DFT results

formula & space group & system & theory & remark & mean electron mass [electron masses] \\
\hline
scandium tantalate & No. 65 & - & DFT-r2SCAN & doubtful & 0.86 \\
PbSrTi$_2$O$_6$ & No. 225 & - & DFT-PBEsol & doubtful & 0.59 \\
AlBN2 & P-6m2 & - & PW91 & - & 0.83 \\
Cd$_3$Hg$_3$Be$_5$ZnS$_{12}$ & No. 157 & -1.5% biaxial strain in the (0001) plane & DFT-PBE & - & 0.16 \\
InBiF$_4$ & No. 65 & - & DFT-PBEsol & - & 0.67 \\
InAlN$_2$ & No. 156 & - & DFT-PBEsol & - & 0.14 \\
GeSi$_2$N$_4$ & No. 6 & -1% biaxial strain in the (100) plane & GFN1-xTB (tight binding) & - & 0.87 \\
WMo3Se6Te2 & P3m1 & +1% uniaxial strain along [1-100] & rev-vdW-DF2 & doubtful & 0.58 \\
AgNbO3 & Fd-3m & - & DFT-PBE & - & 0.43 \\
Cd$_5$S$_4$Se & No. 160 & -1.6% biaxial strain in the (10-10) plane & DFT-PBEsol & doubtful: the differences between the cells may be largely numerical noise or rounding & 0.10 \\
Ba2SnZrO6 & P4/mmm & - & DFT-PBEsol & - & 0.31 \\
YCu$_2$InO$_4$ & No. 12 & on the lattice of ScCu2InO4 & DFT (LDA) & - & 0.54 \\
SnSiO$_4$ & No. 3 & - & DFT-r2SCAN & - & 0.49 \\
CdPb$_2$Te$_3$ & No. 164 & - & rSCAN & - & 0.18 \\
In$_5$AlP$_5$As & No. 156 & +0.8% uniaxial strain along [1-100] & DFT-PBEsol & - & 0.05 \\
SnGeO2 & P4mm & - & r2SCAN+rVV10 & - & 0.26 \\